[LAK on r2SCAN geometries] amorphous In-Ga-Zn-O (In:Ga:Zn = 1:1:4), O atom (bonded to 2 In and 1 Ga; 3.33 Å from the defect) at interstitial H (charge -1; as a hydroxyl; nearest metals Zn at 2.3 Å, In at 2.6 Å, Ga at 2.7 Å, In at 2.8 Å and Ga at 2.8 Å) (remark: such values missed their lab check; a learned potential made the glass; it may ionize in a larger cell; metals trap two of the electrons, and in HSE06 such forms are almost never as stable as charge +1): ¹⁷O quadrupolar coupling constant C_Q = 2.85 MHz
[HSE06 on r2SCAN geometries] AlSb in F-43m, 1/2[1-10](111) slip, shuffle set (remark: not checked against measurements): unstable stacking fault energy γ_usf with in-plane relaxation also allowed = 941 mJ/m²
[r2SCAN+rVV10//rev-vdW-DF2] Mo(CH3NCH2)(N(CH3)2)3 adsorbed on Si-terminated tetragonal MoSi2(112) (remark: the same calculation in rev-vdW-DF2 missed its lab check): E_f (vs. Mo(s), CH4(g), NH3(g), H2(g)) = 7.09 eV
[DFT-LDA] Hf0.5Zr0.5O2:(Ca,W) in the polar Pca2₁ phase, on 6.25% and 6.25% of cation sites respectively, unstressed, disorder represented by a single Hf14Zr14Ca2W2O64 quasirandom cell (remark: not checked against measurements): mean electronic dielectric constant = 5.43
[DFT-LDA] monoclinic P21/c ZrO2 with 6.25% cation-site Ga doping and 1.56% of O sites vacant for charge compensation, coherent with the (001) plane of the polar phase at +1% biaxial strain, in its own most stable orientation, one SQS supercell (Zr30Ga2O63) (remark: not checked against measurements): ε_r^S (static, mean) = 19.0, clamped static ε_⊥ with the long axis and the twofold axis in-plane = 21.7, mean electronic dielectric constant = 5.21, lowest principal low-frequency permittivity at constant strain, electronic plus ionic = 16.0, intermediate principal clamped static permittivity ε^S = 19.3, largest principal low-frequency dielectric constant, clamped (fixed strain) = 21.7
[r2SCAN+rVV10] otherwise hydrogen-covered silicon (110) face, band of the bend of SiH bonded to three Si (2 modes per cell) at the reacting site before the step SbH3(g) → SbH2* + H* (at two bonded surface atoms (bare Si and bare Si)), computational cell 1.3 nm² in area (remark: not checked against measurements; this method's intensities are noisy on Si and Ge, and weak ones by twofold or more): IR band intensity per simulation cell (electric field along the surface normal) = 1.5 km/mol
[PBE0-D3(BJ)//ωB97X-D3(BJ)] gas-phase dissociative electron attachment e⁻ + Co(CO)(NO)(CNMe) → Co(NO)(CNMe)⁻ + CO, CNMe: methyl isocyanide (remark: not checked against measurements): thermochemical onset at 0 K = 0.44 eV
[rev-vdW-DF2] BHOC(CF3)(CHC(CF3)(O))* → BOC(CF3)(CHC(CF3)(O))* + H* on Ir(111) (remark: this method missed its lab check; the barrier may be too low, as DFT didn't follow the whole path): forward activation barrier from the adsorbed reactant = 0.21 eV
[DFT (r2SCAN)] Zr substituting for Ni at the Σ9 (221)[1-10] symmetric tilt grain boundary in CsCl-type NiAl, 0.25 nm² of boundary per Zr atom, tensile test along the boundary normal at T = 0 K, in-plane lattice constants held fixed, 56-site bicrystal, shortest in-plane dimension 4.0 Å, boundary separation 14 Å, zero strain at the length of the solute-free bicrystal (remark: a lower structure of the boundary may exist): distance between the Al-Ni neighbours that the load stretches most (at the highest stress) = 3.88 Å, radius of the largest void, to the nearest nucleus (at the highest stress) = 2.2 Å, largest lateral slip between neighbouring atoms (at the highest stress) = 0.5 Å
[RPBE//rev-vdW-DF2] surface reaction Mo(PF2)2(PF3)3_ads → Mo(PF2)(PF3)3_ads + PF2_ads over Mo(110) (remark: this method puts whole depositions too far uphill; a bond is so stretched that an adsorbate may be little more than its pieces): ΔE of reaction with adsorbates at infinite separation = -0.48 eV
[r2SCAN+rVV10] one ruthenium atom on an unsupported 1H-phase WS2 monolayer with one sulfur vacancy on the upper side, at the top of the penetration barrier: ΔE_def(sheet) = 6.65 eV
[ωB97M-V/SMD//B3LYP-D4] reaction of the F⁻ anion with the silicon nitride model compound Si(OH)3-NH2 to break the Si–N bond under aqueous conditions, 3 extra explicit H2O, [etchant] = 1 M, associative pathway (remark: this method missed its lab check): relative electronic energy of intermediate 3 (adduct, separated reactants as zero) = -60.3 kJ mol⁻¹, ΔE_elec of TS4 (Si–N cleavage) vs. separated reactants = -47.6 kJ mol⁻¹, electronic energy of the product complex relative to the isolated reactants = -81.6 kJ mol⁻¹
[PBE0-D3(BJ) on r2SCAN+rVV10 geometries] hydrogenated amorphous carbon (a-C:H, 36 at.% H, C96H54 cell), one triplet O2 molecule, site of lowest insertion energy in one supercell, nearest atom of the unperturbed glass 2.58 Å from its center, tightest contact O–H 2.51 Å (remark: not checked against measurements; the glass is a bond-switching model; the search can miss sites where the gas takes an electron or reacts): solution energy (relative to the free gas, negative if bound) = -0.18 eV
[r2SCAN+rVV10] EtSH adsorbed on TiN(111), with a full layer of O in the places of the next N, non-dissociative adsorption, θ = 1.08 nm⁻² (remark: an idealized termination): net charge of the adsorbed species by Bader partitioning = 0.18 e, ΔΦ = -1.24 eV
[B2GP-PLYP-D3(BJ)//ωB97X-D3(BJ)] gas-phase dissociative ionization e⁻ + AlCl2(dmae) → AlCl(dmae)⁺ + Cl + 2 e⁻, dmae: 2-dimethylaminoethoxo (remark: not checked against measurements): thermochemical onset at 0 K = 10.91 eV
[r2SCAN+rVV10] silicon oxycarbide (amorphous, 9 at% C, 0 at% H, model formula Si42C10O64), one H2O molecule (remark: not checked against measurements; the glass is a bond-switching model; for the intact gas, which may also react with the glass): solution energy at the most stable site (relative to the free gas, negative if bound, median of 5 cells) = -0.82 eV, energy of solution from the free gas into the most stable site, zero-point energy included (negative if bound, median of 5 simulation cells) = -0.68 eV
[ωB97M-V//ωB97X-D3(BJ)] gaseous Zr(MeCp)Me(OMe)⁻, anion of: methoxo(methyl)(methylcyclopentadienyl)zirconium: 2S+1 (ground state) = 1
[transition-state theory on optB88-vdW//r2SCAN+rVV10] a-Si3N4 with an areal density of 4.3 per nm² for NH2 and 4.3 per nm² for NH, reaction N-H* + MoO2Cl2 → N-MoO2Cl* + HCl at a full inhibitor layer of CF3C2H4SH (bound by CF3C2H4SH + NH2* → C3H4SF3* + NH3; 3.4 per nm²), less one molecule per cell,, 1.16 nm² supercell, gas pressure 10 Pa (remark: not checked against measurements; its edge-sharing tetrahedra may be unusually reactive; one patch of a glass that a learned potential made; the reference layer relaxed to a lower form; the slab has a lower form; with estimated vibrations): E_A (Arrhenius) for volatile product desorption at 400 °C = 0.53 eV, decadic logarithm of the rate constant for release of the gaseous product from the surface in s⁻¹ at 400 °C = 12.0
[hybrid DFT (HSE06)] w-AlN, N vacancy (VN), net spin moment: 1 μB for charge +2, 0 μB for charge +1: charge-state transition level (2+/+) referenced to the VBM = 0.94 eV, charge-state transition level (2+/+) under the CBM = 4.66 eV
[r2SCAN + T-matrix and Boltzmann transport] zinc-blende GeSi in F-43m, Y on Si's site, ordered model, charge +1, Y relaxed off the site, no free-carrier scattering, 1e20 defects/cm³ (remark: this method missed its lab check on dopants that give free carriers; rough, as its electronic state depends on the k-points; the real, disordered material conducts heat much less well; sensitive to a small gap between the defect's levels): phonon thermal conductivity at room temperature with mean free paths limited to 20 nm by boundary scattering = 6.47 W/(m·K), phonon thermal conductivity at room temperature with mean free paths limited to 100 nm by boundary scattering = 11.3 W/(m·K), phonon thermal conductivity at room temperature with mean free paths limited to 1000 nm by boundary scattering = 17.0 W/(m·K)
[HSE06//r2SCAN+rVV10] a rearranged form of hydroxylated hexagonal La2O3(0001), with OH, after replacing 7.5 OH per nm² by Cl, 1.20 nm² cell (remark: a rebuilt layer, which a real surface needn't reach): VBM of the upper half of the slab vs. vacuum = -8.21 eV, LUMO energy of the top half of the slab with respect to the vacuum level = -3.31 eV
[RPBE ΔSCF on r2SCAN+rVV10 geometries] gaseous zirconium tetraiodide (ZrI4), Zr atom (bonded to 4 I), isolated molecule (remark: its lab check passed, but lacked some of these elements; its calibration, in a metal, may not carry over; less sure for a transition metal in a compound): Zr 3d5/2 XPS binding energy on the vacuum scale with single-line experimental calibration = 187.68 eV
[PW6B95-D3(BJ)//ωB97X-D3(BJ)] gas-phase abstraction Ni(dmap)2 + OH → Ni(CH3N(CH3)CH2CH(CH2)O)(dmap) + H2O, dmap: 1-dimethylamino-2-propoxide (remark: the same calculation in ωB97M-V missed its lab check on transition metals' reaction enthalpies): Δ_rH(298 K) = -61.9 kJ mol⁻¹
[harmonic transition-state theory on optB88-vdW//rev-vdW-DF2] SiCl3CH2CHCH2* → CH2CHCH2* + SiCl3* over the Si-terminated (011) facet of PtSi (b < a < c) (remark: the same calculation in rev-vdW-DF2 missed its lab check on barriers; a lower path, on which other bonds change too, may exist): log10 k_fwd (s⁻¹) at 200 °C = -2.2, log10 k_fwd (s⁻¹) at 300 °C = 0.6, log10 k_fwd (s⁻¹) at 400 °C = 2.5, 300 °C reverse rate constant per site at unit coverages, log10(k/s⁻¹) = -3.0, log10 of the probability of reaction per surface impingement from the gas at 300 °C = -3.2